HSE06 on r2SCAN geometries run on InGaZnO4 with an amorphous structure, In atom (bonded to 5 O at 2.06 to 2.17 Å), undefected host, quenched structure no. 4 (remark: such values missed their lab check, which had only other elements; a learned potential made the glass) finished: ¹¹⁵In NQCC (C_Q) = -135 MHz